1. SrAu₆Si (strontium gold silicide) [#166], (101̄0) face, 5.8-Å-thick slab: GGA-PBEsol (remark: doubtful) electronic density of states near the Fermi level (within about 0.2 eV) 0.343 states/eV per atom
2. Au3CuIn, (100) film, about 8 Å thick (on the ordered crystal's own axes), with Ag for the outermost In: r²SCAN (remark: doubtful) electronic density of states near the Fermi level (within about 0.2 eV) 0.309 states/eV per atom